Within r2SCAN on HSE06 geometries, W on Si's site in 4H-SiC (space group P63mc) (4H polytype, charge -1, spin 3/2, on the hexagonal site of Si, about C3v symmetry, nucleus: C with 3 Si at 1.84 to 1.85 Å and 1 W at 2.09 Å, 2.09 Å from the atom with the most spin) (remark: in a test radical the isotropic part was over 25% off the all-electron value) is found to have a ¹³C Fermi contact term a of -4.46 MHz and an axial component b of the carbon-13 hyperfine tensor (A∥ = a + 2b) of 0.57 MHz.

Within HSE06 ΔSCF on r2SCAN+rVV10 geometries, a surface O atom (bonded to Al, and to B of the adsorbate; 0.3 Å above the adsorbate-free surface's top heavy atom) beside reacted BCl3 (split into BCl2 (on O) and Cl (on Al)) on Al$_2$O$_3$ (amorphous, 7.2 surface F per nm²) (coverage 0.90 × 10¹⁴ cm⁻²) (remark: its lab check passed, but had no case like this; one small patch, and a learned potential made the glass; the surface is metastable, as it has a lower form; other products may be lower) is found to have an O 1s core ionization energy (relative to the vacuum level of the surface with no adsorbate, calibrated using one experimental peak) of 538.23 eV and an E$_B$(O 1s) − E$_B$(substrate O 1s) of 0.51 eV.

pseudomorphic osmium on the bare (100) face of cubic-phase TaN was studied in rev-vdW-DF2 (remark: the same calculation in r2SCAN+rVV10 missed its lab check on wetting; depends on the slab's thickness, as the crystal is unstable; a layer relaxed to another structure in this method; includes a change of the substrate itself; a form with a torn or sheared substrate is lower; a soft, vacancy-free slab, unlike the real crystal; the slab's layers can slide, which moves energies by 0.2 eV), where its layer-resolved formation energy per atom, ML 2, relative to unstrained bulk metal equals 0.60 eV.

a free-standing (001) film of 6 cation layers cut from β (C2/m) Ga2O3 (indexed on a 12.2 × 3.0 × 5.8 Å cell, 2×1 cell, with 1 H2O taken up on each face per 37 Å² cell) was studied in one-shot HSE06 on r2SCAN+rVV10 orbitals and geometries (remark: not checked against measurements; sensitive to the arrangement of H; the k-mesh can miss a band edge), where its ionization energy averaged over both surfaces equals 7.60 eV, its electron affinity E$_{vac}$ − E$_C$ (avg. of both sides) equals 3.80 eV and its calculated electronic band gap (counting any surface states) equals 3.80 eV.

an isolated slab with 8 metal-atom layers built from bulk P21/c HfO$_2$ in the (110) orientation (2 H$_2$O adsorbed on each surface per 38 Å² cell) was studied in PBEsol on r2SCAN+rVV10 geometries (remark: not checked against measurements; sensitive to the arrangement of H), where its abs. face-to-face vacuum-level offset equals 0.01 eV.

Within r2SCAN+rVV10, the reaction B-O + H2O → B-OH + H-O of one molecule with one B-O bond in borosilicate glass (BSG) with 4 B atoms per 15 Si atoms (Si$_{30}$B$_8$O$_{72}$ cell) (after reaction at one typical site with bond length 1.36 Å, attacked B bound to 3 O, leaving O bound to 1 B and 1 Si with a bond angle of 150°) (remark: the glass is a bond-switching model) is found to have a q$_{Bader}$(attacked B) of 2.42 e, a net atomic charge of the leaving O from Bader analysis of -1.50 e, a net Bader charge on the reacting molecule's O of -1.43 e and a Bader charge of the transferred hydrogen of 0.68 e.

A vacancy of Ga next to interstitial H in wurtzite GaN (space group P63mc) (charge +1, spin 3/2, about Cs symmetry, nucleus: N with 4 Ga at 1.94 to 1.96 Å, 2.99 Å from the atom with the most spin, mean of 4 alike) was studied in PBEsol on HSE06 geometries (remark: a state with opposed spins is lower; the ground state is unsure), where its a$_{iso}$(¹⁴N) equals 1.15 MHz, its dipolar hyperfine coupling T of ¹⁴N (A∥ = A$_{iso}$ + 2T) equals 1.01 MHz, its C$_Q$(¹⁴N) equals 0.22 MHz and its Voronoi atomic spin population ρ equals 0.061 electrons.

Within rev-vdW-DF2, the band of the Si-Si stretch of Si bonded to three C and Si (mixed with the motion of the slab's own bonds; one mode per cell) at the reacting site after the step Si-H* + SiMe3(NMe2) → Si-SiMe3* + HNMe2 on dimerized Si(100) slab (2×1 reconstruction, one terminal H per dimer atom) (in-plane cell area of 1.2 nm²) (remark: not checked against measurements; the product may have lower forms; less sure, as it couples to atoms that were held) is found to have an out-of-plane IR intensity per cell of 0.2 km/mol.

Within r2SCAN-D4/SMD//B3LYP-D4, the aqueous cleavage of the Si-Si bond of SiF-Si across the dimer of a nine-atom cage cut from Si(100) and capped with H (a cluster model of silicon) by HF (1 M etchant, 3 more waters treated explicitly, associative channel) (remark: this method missed its lab check; in ωB97M-V/SMD it lies below a neighboring minimum, so is no barrier from that side) is found to have a G(TS3, H transfer) − G(isolated reactants) at 25 °C of 46.2 kJ/mol.

Within r2SCAN+rVV10, lone palladium atom on a free-standing one-layer 1T-PtSe$_2$ membrane with one missing Se atom in the top face (remark: not checked against measurements) is found to have a ΔE‡ for downward passage through the sheet, relative to the landing site on the upper face of 3.09 eV and an E$_a$ for penetration of the sheet from below, from the landing site of 1.27 eV.

Within CCSD(T)//ωB97X-D3(BJ), the process TiClBr$_2$(g) + e⁻ → TiClBr(g) + Br⁺(g) + 2e⁻ (remark: not checked against measurements) is found to have a 0 K thermochemical limit for the reaction of 15.52 eV.

Within ωB97X-D3(BJ), gaseous GaI⁺ (doublet, cation of: gallium monoiodide) (remark: the ion may have a lower form) is found to have a Hirshfeld charge on Ga of 0.76 e, a Hirshfeld charge on I of 0.24 e, a spin population (Hirshfeld) of the gallium atom of 0.58 and a spin population (Hirshfeld) of the iodine atom of 0.42.

The reaction HfI4 → HfI4* (between the inhibitors) at a full inhibitor layer of bis(dimethylamino)dimethylsilane (bound by SiMe2(NMe2)2 → SiC4H12N* + C2H6N*; 1.3 per nm²) on bare W(110) surface (1.48 nm² slab cell, gas phase at 10 Pa) was studied in transition-state theory on optB88-vdW//r2SCAN+rVV10 (remark: not checked against measurements; from a constrained structure, not a true saddle; the inhibitors move aside, over an unknown barrier; the top may be a constrained point on the way into the layer; with estimated vibrations), where its common logarithm of the forward reaction rate coefficient (per second, from the adsorbed state) at 250 °C equals -1.4.

Within LC-ωPBE-D3(BJ)/SMD//B3LYP-D4, the aqueous cleavage of the Si-O bond of Si(OPO(OH)2)(OSiH3)2-OSiH3 (a cluster model of SiO2) by water (helped by H3PO4) (1 M etchant, 3 more waters treated explicitly, associative channel) (remark: this method missed its lab check) is found to have a relative free energy of the product complex (PC) at 25 °C, with the sum of the isolated reactants set to zero of 14.4 kJ/mol.

the B impurity at a coherent Ir(111)–Ru(0001) interface (one solute per 0.77 nm² of interface, lattice-matched at 1:1 surface cells with a 0° twist, mismatch strain of 0.5% and 0.5% taken up by Ru) was studied in DFT-PBEsol (remark: not checked against measurements; an idealized interface, with no sites tried inside the Ru), where its lowest segregation energy, referenced to an interstitial site in bulk Ir (negative values favour segregation) equals -0.24 eV.

gaseous ZrI (name: zirconium monoiodide) was studied in binary-encounter-Bethe (BEB) theory on Hartree-Fock orbitals with an ωB97M-V threshold (remark: not checked against measurements; Hartree-Fock's electronic state may differ from DFT's; a ground state's spin is unsure), where its maximum total electron ionization cross section σ$_{max}$ equals 12.0 Å² and its electron impact energy at maximum σ$_{ion}$ equals 49 eV.

The reaction Ru(EtCp)2 → C14H17Ru* + H* (by C-H scission; Ru(EtCp)2 = bis(ethylcyclopentadienyl)ruthenium) at a full inhibitor layer of 3-hexyne (bound by hexyne → C6H9* + ½ H2; 3.4 per nm²) on bare Co(0001) surface (A = 1.47 nm² per cell) was studied in r2SCAN+rVV10 (remark: not checked against measurements), where its ΔE, separated reactants → adsorbed products equals 1.21 eV.

the elementary step Ti(N(CH3)2)2Cl2* + AlCl2* → Ti(N(CH3)2)2Cl* + AlCl3* over the Al-terminated (110) surface of Al3Ti was studied in harmonic transition-state theory on rev-vdW-DF2 (remark: this method missed its lab check on barriers), where its log10 of the forward rate constant in site⁻¹ s⁻¹ at 200 °C and unit coverages equals 7.6, its log10 of the forward rate constant in site⁻¹ s⁻¹ at 300 °C and unit coverages equals 8.5, its log10 of the forward rate constant in site⁻¹ s⁻¹ at 400 °C and unit coverages equals 9.1 and its log10(k$_{rev}$/s⁻¹) at 300 °C, per site at unit coverages equals 6.7.

Within ωB97M-V//ωB97X-D3(BJ), the gas-phase ligand exchange TaCl5 + Al(N(CH3)2)3 → Ta(N(CH3)2)Cl4 + Al(N(CH3)2)2Cl is found to have an Eckart κ(T) for the highest transition state at T = 100 °C of 1, an Eckart κ(T) for the highest transition state at T = 200 °C of 1, an Eckart κ(T) for the highest transition state at T = 300 °C of 1 and an Eckart κ(T) for the highest transition state at T = 400 °C of 1.

Within B2GP-PLYP-D3(BJ)//ωB97X-D3(BJ), gaseous Rh(O)H (name: hydridooxorhodium) (remark: the singlet is spin-contaminated, so the true gap is probably about twice this) is found to have an E(singlet) − E(triplet) of 0.22 eV.

gaseous TaCl(OH)⁻ (triplet, anion of: chloro(hydroxo)tantalum) was studied in r2SCAN-D4//ωB97X-D3(BJ) (remark: the singlet is spin-contaminated, so the true gap is probably about twice this; a ground state's spin is unsure), where its E(singlet) − E(triplet) equals -0.09 eV.

Within DFT-r2SCAN, an O atom (bonded to 2 In and 2 Zn; 3.22 Å from the defect) at an O vacancy holding two H (charge 0; as two H on metals; the missing O was bonded to 2 In, 1 Ga and 1 Zn; nearest metals Zn at 2.0 Å, Ga at 2.4 Å, In at 2.5 Å, In at 2.5 Å and Ga at 3.3 Å) in low-density amorphous InGaZnO$_4$ (4.75 g/cm³) (remark: not checked against measurements; a learned potential made the glass; with the core hole its sign may differ) is found to have an initial-state oxygen 1s core-electron binding energy minus its mean value in the film without defects of -0.20 eV and an initial-state O 1s core-level binding energy shift relative to the same atom in the defect-free structure of -0.01 eV.

an O vacancy with 2 N in place of 2 O beside it near the interface of amorphous HfO2 on amorphous InGaZn4O7 (0.2 Å into the amorphous HfO2 from interface 1) was studied in DFT-HSE06 (remark: one site in one model; the defect moves or rebonds away from this site), where its M$_{tot}$ (spin) for charge state +1 equals 1 μB and its peak single-atom spin from Hirshfeld population analysis, on N, in the +1 charge state equals 0.70 μB.

Within HSE06 on r2SCAN geometries, a metal with a share of the trapped electrons at interstitial H (charge -1; with two electrons trapped on metals) in amorphous oxide of In and Zn in the atomic ratio 1:1 (remark: such values missed their lab check, which had only other elements; a learned potential made the glass; most sites may ionize in a larger cell; some sites aren't minima in HSE06; most sites include a lasting rearrangement of the glass; most sites are probably less stable than at charge +1) is found to have a mean magnitude of the ¹¹⁵In quadrupolar coupling constant C_Q over 21 sites where that atom is In of 278 MHz, a min. absolute ¹¹⁵In QCC (C_Q, 21 In sites) of 110 MHz, a max. absolute ¹¹⁵In QCC (C_Q, 21 In sites) of 457 MHz, a SD (1σ) of abs(C_Q) for ¹¹⁵In over 21 In sites of 94 MHz, a mean absolute ¹¹⁵In NQCC (C_Q) for the 6 sites with 3 O in the first coordination shell of 343 MHz and a mean absolute ¹¹⁵In NQCC (C_Q) for the 10 sites with 4 O in the first coordination shell of 265 MHz.

P on Si's site next to interstitial F in α-quartz SiO2 (space group P3221) (charge +1, spin 1/2, about C1 symmetry, nucleus: O with 2 Si at 1.60 to 1.61 Å, 2.58 Å from the atom with the most spin) was studied in DFT-HSE06 (remark: HSE06, which gave the structure, may spread the hole too far), where its ¹⁷O A$_{iso}$ equals -7.71 MHz, its anisotropic ¹⁷O hyperfine coupling constant b (A∥ = a + 2b) equals -5.49 MHz, its ¹⁷O nuclear quadrupole coupling e²Qq/h equals -5.32 MHz, its EFG asymmetry parameter η equals 0.04, its Voronoi atomic spin population ρ equals 0.029 electrons and its s-projected spin magnetization within the atom's PAW sphere equals 0.001 electrons.

the gas-phase reaction SnH3Br → SnH2 + HBr was studied in r2SCAN-D4//PBE0-D3(BJ) (remark: not checked against measurements), where its molar enthalpy of reaction, Δ_rH_m, at 298 K equals 185.4 kJ/mol.

Within LDA on r2SCAN geometries, the intrinsic I$_2$ fault on the (0001) plane in hexagonal Ru (space group P6$_3$/mmc, no. 194) (remark: not checked against measurements) is found to have a fault energy per unit area of 672 mJ/m².

the gas-phase ion-pair formation e⁻ + SnH3(NMe2) → SnH2(NMe2)⁺ + H⁻ + e⁻ was studied in r2SCAN-D4//ωB97X-D3(BJ) (remark: not checked against measurements), where its 0 K thermochemical limit for the reaction equals 8.86 eV.

the nickel–lanthanum neutral-atom pair in isolation (lowest electronic state found, unrestricted calculation) was studied in scalar-relativistic CCSD(T) (remark: unlike r2SCAN's), where its net number of unpaired spins at a separation of 0.6 Å equals 1.

Si-N acid hydrolysis in SiH$_2$(NH$_2$)-NHSiH$_3$ (cluster model of H-rich nitride or polysilazane, etchant: H$_3$O⁺, solvent: water) (1 M etchant, 3 more waters treated explicitly, associative channel) was studied in DLPNO-CCSD(T)/CBS//B3LYP-D4 plus ωB97M-V/SMD solvation (remark: this method missed its lab check; the change with temperature is unreliable; probably overstates the barrier, as another protonated group would leave first; rough, as its top isn't a saddle; ωB97M-V's Si-N barriers are far below those from measured etch rates), where its log10 of the per-bond transition state theory rate in s⁻¹ at 80 °C in 1 M etchant equals 9.0 and its log10 of the per-bond transition state theory rate in s⁻¹ at 160 °C in 1 M etchant equals 9.0.

Sn-doped GaN (P63mc, 6.25% of Ga sites substituted, 2.7×10²¹ cm⁻³) (without spin-orbit coupling, periodic arrangement of neutral dopant atoms, undoped bulk r2SCAN cell dimensions) was studied in HSE06 on r2SCAN geometries (remark: this method missed its lab check), where its calculated E$_g$(charged) − E$_g$(neutral) for the undoped host with as many extra electrons in jellium equals -0.260 eV, its optical gap widening in a charged cell of the undoped host with as many extra electrons and a uniform positive background equals 2.071 eV, its optical mass of the pristine host at the same free-electron density with compensating jellium equals 0.590 mₑ and its unscreened plasma energy ħω_p of the undoped host at the same electron density in jellium equals 2.53 eV.

Within ωB97M-V//ωB97X-D3(BJ), the gas-phase dissociation MnMe(CO)3 → Mn(CO)3 + CH3 (remark: not checked against measurements; the double hybrid and the other functionals disagree; a ground state's spin is unsure) is found to have a 0 K bond dissociation energy of 2.13 eV.